Computed values

InSnF5 (space group Immm) was studied in DFT (PBEsol) (remark: doubtful), where its hole effective mass (harmonic mean over directions) equals 1.869 m0.
MgAgSn (space group F-43m) was studied in PET-OMat-S (machine-learned potential), where its longitudinal sound velocity vl (polycrystalline) equals 3.540 km/s, its S-wave velocity of the polycrystalline material equals 1.630 km/s and its θD from the mean sound velocity equals 190.9 K.
NiBiIn4 (space group P4/mmm) was studied in DFT (PBEsol), where its mean atomic volume equals 24.8 Å3/atom.
dihafnium silicide (Hf2Si) (space group I4/mcm) (+1.2% biaxial strain in the (001) plane) was studied in r2SCAN meta-GGA, where its out-of-plane strain ε⊥ for the (001) orientation equals -0.598 %.
Within DFT (PBEsol), AgBS2 (space group I-42d) is found to have a hole effective mass (harmonic mean over directions) of 0.704 m0, a Voigt–Reuss–Hill shear modulus of 24.00 GPa, a Young's modulus (Voigt–Reuss–Hill average) of 66.92 GPa, an elastic stiffness c11 of 154.5 GPa and an elastic stiffness c12 of 92.51 GPa.
Within DFT (PBEsol), Hf4Mn (space group I4/m) (on the lattice of Ta4Mn) is found to have a density of states N(E) averaged over approximately EF ± 0.2 eV of 0.927 states/eV per atom.
Within DFT (PBEsol), TaAu4 (space group I4/m) is found to have an elastic stiffness c33 of 234.8 GPa, an elastic stiffness c44 of 35.78 GPa, a νH of 0.426, a longitudinal sound velocity vl (polycrystalline) of 3.544 km/s, a S-wave velocity of the polycrystalline material of 1.269 km/s and a θD from the mean sound velocity of 167.2 K.
ordered Sc0.5Al0.5N (space group R3m) was studied in TM, where its mean atomic volume equals 12.4 Å3/atom.
Within r2SCAN meta-GGA, Ba2LaRuO6 (space group R-3) (+2% uniaxial strain along [11-20], other dimensions held) (remark: not the ground state) is found to have a lowest q = 0 optical phonon frequency ν_opt (minus sign if imaginary) of 41.24 1/cm.
Within r2SCAN meta-GGA, K2PBr5 (space group I4mm) is found to have a hole effective mass (harmonic mean over directions) of 2.174 m0.
Within DFT-LDA, Ca6Mg2O (space group Fm-3m) (remark: without LO-TO splitting) is found to have a highest Γ-point phonon frequency of 261 1/cm.
Ba2Zn2O2SeTe (space group P3m1) was studied in r2SCAN meta-GGA, where its mean atomic volume equals 24.5 Å3/atom.